DFT results

Within r2SCAN, Bi7Ru16VO48 [P-31m] is found to have a shear modulus μ of 63 GPa and a Young's modulus (Y) of 167 GPa.
ErMoO4Br [P-1] was studied in an optimally tuned hybrid (PBE-based) (remark: 4f levels left out), where its theoretical energy difference ΔEg between the smallest direct and fundamental band gaps using the optimally tuned (OT) hybrid equals 0.30 eV, its optimally tuned short-range exact-exchange fraction equals 49.2 % and its Wannier function spread (tuning orbital) equals 1.76 Å².
Mg2Ag5Zn5 [C2/m] was studied in r²SCAN+rVV10, where its theoretical electronic band gap equals 0.00 eV.
Within r²SCAN+rVV10, against HSE06's band edges, a substitutional carbon impurity at the arsenic site in Ca3GaAs3 [Pnma] is found to have a depth of the deepest energy level introduced by carbon of 0.14 eV and a carbon acceptor ionization energy of 0.14 eV.
Within r2SCAN, TiTaMo [Cm] (spin polarization neglected) is found to have a mass density of 10.75 g/cm^3, a cohesive energy of the solid of 6.16 eV per atom and a DOS at the Fermi level of 1.282 per eV per atom.
MoGa15Ge4Sb8Te4 [P1] was studied in r²SCAN+rVV10, where its magnetic moment per atom equals 0.00 μ_B/atom.
Within r²SCAN+rVV10, the (01-12) face of Zr2CoCuGe2 [P3m1] (spin polarization neglected) is found to have a surface energy of 2.08 J m⁻².
Within PBEsol, Fe3CoAl4 [P4/mmm] is found to have a bulk elastic modulus of 192 GPa.
benitoite (BaTiSi3O9) was studied in TASK, where its theoretical electronic band gap equals 4.14 eV.
K2SrNb2O7 [I4/mmm] was studied in r²SCAN+rVV10, where its mass density equals 4.51 g/cm^3, its signed distance to the hull of all other phases (positive above) equals -34 meV atom⁻¹ and its cohesive energy of the solid equals 6.02 eV per atom.
Within r2SCAN, BaLaCuS3 [Cmcm] is found to have a lowest antisite pair formation energy of 1.20 eV.
FeCo3Al2 [P-3m1] was studied in r2SCAN, where its magnetic moment per atom equals 0.85 μ_B/atom.
CuHg12Cd11O24 [C2/m] was studied in HSE06, where its theoretical electronic band gap equals 1.94 eV.
ZrFeSi [Pnma] was studied in r²SCAN+rVV10, where its magnetic moment per atom equals 0.67 μ_B/atom.
Within r2SCAN, the (011) face of VSe2I2 [C2/m] is found to have a surface energy of 0.04 J m⁻².
Mg3HgSe4 [P-43m] was studied in r2SCAN, where its magnetic moment per atom equals 0.00 μ_B/atom.